DFT (r2SCAN) gives Li2MgIn (Fm-3m) a theoretical density of 3.41 g/cm^3, an energy above the lowest-energy combination of other phases of 26 meV/atom, a cohesive energy of 2.09 eV per atom and an electronic density of states at the Fermi level N(EF) of 0.29 per eV per atom.

DFT (r2SCAN) predicts that Pt2CuB (Cmcm) has a heat of formation of -0.25 eV per atom.

r2SCAN, from the Fermi surface predicts that Y3Ru2Ge3 (Cmcm) has a directionally averaged Drude plasma energy of 2.16 eV.

r2SCAN+rVV10 predicts that AuSc2GeTe5 (P2/m) (non-spin-polarized) has a heat of formation of -0.73 eV per atom.

r2SCAN+rVV10 gives YTeSe (Immm) a theoretical density of 5.93 g/cm^3, an energy above the lowest-energy combination of other phases of 28 meV/atom, a cohesive energy of 4.85 eV per atom and an electronic density of states at the Fermi level N(EF) of 0.17 per eV per atom.

r2SCAN+rVV10 gives CsSnBrCl2 (P2_1/c) a heat of formation of -1.60 eV per atom.

DFT (r2SCAN) gives LiW4O8 (P-4) a magnetic moment per atom of 0.00 μB/atom.

an optimally tuned hybrid with spin-orbit coupling gives LiGaSi2O6 (C2/c) a calculated E_gap of 8.27 eV.

hybrid DFT (HSE06) gives Zr(CN2)2 (C2/m) a calculated E_gap of 3.02 eV.

Boltzmann equation in PET-MAD, on a structure that the potential relaxed and DFT didn't predicts that wolframite-type gallium tantalate (P2/c) (temperature: 300) has a directionally averaged lattice contribution to the thermal conductivity at 300 K (MLFF + BTE) of 9.74 W/m·K, a lattice thermal conductivity along the most conductive direction at 300 K from the Boltzmann transport equation with a machine-learned potential of 12.29 W/m·K, a LTC in the most thermally resistive direction at 300 K from the phonon Boltzmann equation with MLIP force constants of 6.63 W/m·K, a ratio of maximum to minimum directional lattice thermal conductivity at 300 K from the Boltzmann transport equation with a machine learning interatomic potential of 1.85, a MLIP-BTE average κ_lat at 300 K with no isotope scattering of 9.77 W/m·K and a MLIP-BTE average phonon linewidth normalized by frequency at 300 K of 1.7 %.

DFT-PBEsol gives LiSc2O3 (P-3m1) a heat of formation of -3.02 eV per atom.

hybrid DFT (HSE06) gives NaCa2AgSb2 (Pmn2_1) a volume of 26.8 Å3/atom.